HfZrO4 (space group Pc), F on O's site next to Sc on Hf's site, polar orthorhombic phase, Hf and Zr in alternate (001) planes, charge -1, spin 1/2, on the O site with 2 Hf and 1 Zr at a mean 2.11 Å, about C1 symmetry, nucleus: Zr with 6 O at 2.08 to 2.27 Å and 1 F at 2.34 Å, with the most spin
functional: r²SCAN on HSE06 geometries
remark: hardly checked against measurements for such a metal; much of the isotropic part may be the PAW potential's error; the isotropic part is numerically unsure by about 3 MHz; the orbital term is left out, and may be large; the isotropic part lacks core polarization; in a test radical the isotropic part was over 25% off the all-electron value
⁹¹Zr isotropic hyperfine coupling constant: 48.9 MHz

O dangling bond (backed by three Hf) with added H near the interface of amorphous HfO2 on monolayer WS2, 1.5 Å from interface 2 on the amorphous HfO₂ side
functional: HSE06+D3(BJ)
remark: one site in one model; the defect moves or rebonds away from this site; a lower structure may be missing; not checked against measurements
binding energy (positive if bound) relative to interstitial H 5.6 Å into the amorphous HfO2 (Fermi level at the VBM of monolayer WS2): 0.14 eV

clean TiN(111) surface with titanium termination, etch step HCl(g) → Cl (on 3 Ti) + H (on 3 Ti) (HCl breaking its H-Cl bond), surface area of 0.93 nm² per cell
functional: RPBE//r²SCAN+rVV10
remark: not checked against measurements; its electronic state is in doubt; r2SCAN+rVV10's magnetism here may be an artefact
energy change from the separated reactants to the product: -3.08 eV

hydroxylated (101) face of α-cristobalite SiO₂ with 4.9 OH nm⁻² present as single silanols, band of the O-H stretch of weakly hydrogen-bonded OH bonded to Si (the higher in wavenumber of 2 such; 2 modes per cell) at the reacting site before the step O-SiMe3* + AlMe3 → O-AlMe2* + SiMe4 (earlier: SiMe3(NMe2) binds at O-H and loses NMe2 as HNMe2), in-plane cell area of 1.6 nm²
functional: rev-vdW-DF2
remark: not checked against measurements
surface-normal component of the infrared intensity per cell: 1.4 km/mol

Ni-terminated δ-Ni₂Si(100) with Sc substituted for one Si atom 3.1 Å below the surface, b < a < c setting
functional: BEEF-vdW on rescaled rev-vdW-DF2 geometries
remark: the same calculation in rev-vdW-DF2 missed its lab check on pure metals; the clean slab may be magnetic; run without spin, though it may be magnetic; metastable, as a structure with a displaced host atom lies lower
energy to replace one silicon atom with scandium using the elemental solids as reservoirs: 0.72 eV

missing oxygen atom near the interface of o-HfO₂(100) on a-SiO₂, orthorhombic HfO₂, 0.4 Å from interface 2, Hf CN = 2
functional: HSE06
remark: one site in one model; a metastable level; this method missed its lab check
defect charge transition energy (+2/+1) above the valence band edge of orthorhombic HfO₂: 4.70 eV
adiabatic (+2/+1) trap level below the orthorhombic HfO₂ conduction band: 1.33 eV
(+2/+1) charge transition level above the VBM of amorphous SiO₂: 5.12 eV
EC − Et (+2/+1, a-SiO₂): 2.35 eV
defect charge transition energy (+1/0) above the valence band edge of orthorhombic HfO₂: 4.58 eV
adiabatic (+1/0) trap level below the orthorhombic HfO₂ conduction band: 1.45 eV

reaction Al(iPr-amd)I* → AlI* + iPr-amd* on Al/Cu-terminated θ-CuAl2(101), iPr-amd: N,N'-diisopropylacetamidinate
functional: rev-vdW-DF2
aluminum-nitrogen distance in the activated complex (bond being broken): 2.67 Å
ν_imag of the transition state (magnitude, slab frozen): 121 cm⁻¹
Bader charge on the adsorbate in the transition state (net): -0.79 e
ZPE difference between transition state and initial state: 0.00 eV

Os at the Cu/β-Si₃N₄ coincidence phase boundary, (111) plane of Cu against (0001) plane of β-Si₃N₄, Γ = 1/0.50 atoms/nm², 9:1 interface supercell, twisted by 0°, Si₃N₄ lattice strained -0.3% and -0.3%
functional: RPBE
remark: the same calculation in r2SCAN missed its lab check; an idealized interface, with no sites tried inside the Si3N4; the conductor would break within itself first; the fracture surfaces are metastable
Rice-Wang change in work of separation per solute atom, solute on the Cu fracture surface (negative if embrittling): 0.48 eV

amorphous In-Ga-Zn oxide (In:Ga:Zn = 1:3:6), O atom (bonded to 3 In; to 3 In and 1 Zn without the defect; 3.19 Å from the defect) at interstitial H (charge +1; as a hydroxyl; nearest metals Zn at 2.3 Å, Zn at 2.4 Å, Zn at 2.5 Å, Zn at 2.6 Å and In at 2.8 Å)
functional: HSE06 on r²SCAN geometries
remark: such values missed their lab check; a learned potential made the glass; includes a lasting rearrangement of the glass
¹⁷O C_Q: 4.94 MHz

cubic Y2O3 (space group Ia-3), Ge on Y's site next to Zr on Y's site, in its lowest form at each charge
functional: HSE06
remark: not checked against measurements
trace of the relaxation volume tensor for q = -2, EF at the VBM: 5.7 Å3
relaxation volume (charge state -2, electron reservoir at the CBM): -3.6 Å3
lowest (most negative or least positive) strain derivative of the formation energy among defect orientations, (001) biaxial tension, charge state -2, Fermi level at the valence band maximum: -113 meV/%
upper bound over defect orientations of the formation energy change per unit tensile biaxial strain in the (001) plane, charge -2, Fermi level at VBM: -10 meV/%
dE_f/dε for uniaxial stress ∥ [110] (ε > 0 in tension, q = -2, EF = E_VBM, min. over orientations): -54 meV/%
maximum strain derivative of the defect formation energy over orientations, uniaxial tension along [110], charge state -2, Fermi level at the VBM: 46 meV/%

Pt(111)/amorphous ZrO₂/Pt(111) stack, mean line of the regular O atoms 3 to 5.5 Å from the metal in the amorphous ZrO2 in a stack
functional: r²SCAN ΔSCF
remark: one small model of the interface; the oxide's binding energies are probably too high
O 1s CEBE (zero at EF, scale calibrated to one measured line): 529.15 eV

baddeleyite (ZrO₂), yttrium replacing zirconium (Y_Zr), charge 0, spin 1/2, about C1 symmetry, nucleus: O with 2 Zr at 2.00 to 2.12 Å and 1 Y at 2.17 Å, 2.89 Å from the atom with the most spin
functional: HSE06
remark: a lower, rearranged state exists
¹⁷O A-tensor eigenvalue of smallest magnitude: -0.33 MHz
¹⁷O principal hyperfine coupling constant (middle by magnitude): -0.63 MHz
principal component of A(¹⁷O) with the largest absolute value: -16.3 MHz
core spin-polarisation contribution to A_iso(¹⁷O): 4.33 MHz